Calculated properties

The reaction Ru(EtCp)2 → C14H17Ru* + H* (by C-H scission; Ru(EtCp)2 = bis(ethylcyclopentadienyl)ruthenium) at a full inhibitor layer of chlorotrimethylsilane (bound by SiMe3Cl → SiC3H8Cl* + ½ H2; 1.9 per nm²), less one molecule per cell, on bare Ru(0001) (1.57 nm² cell) was studied in optB88-vdW//r²SCAN+rVV10 (remark: not checked against measurements; the inhibitors move aside, over an unknown barrier; the reference layer relaxed to a lower form), where its reaction energy to the adsorbed products, relative to the separated reactants equals -1.21 eV.

Within RPBE//rev-vdW-DF2, NO* → N* + O* on Mo(111) (remark: not checked against measurements) is found to have a ΔE_rxn (species adsorbed separately) of -2.48 eV.

Within rev-vdW-DF2//r²SCAN+rVV10, the reaction [C2H3O2]* + RuCp2 → C5H5* + [C2H3O2]Ru(C5H5) (RuCp2 = bis(cyclopentadienyl)ruthenium) at a full inhibitor layer of acetic acid (bound by AcOH + OH* → C2H3O2* + H2O; 0.7 per nm²) on methylated amorphous SiO2 (a model of SiOCH), with 2.8 Si-CH3 and 1.4 OH per nm² (1.45 nm² cell) (remark: not checked against measurements; one patch of a glass that a learned potential made; the by-product is still bonded; the slab may have a lower form) is found to have an energy of the byproduct-bound intermediate relative to the separated reactants of 1.97 eV.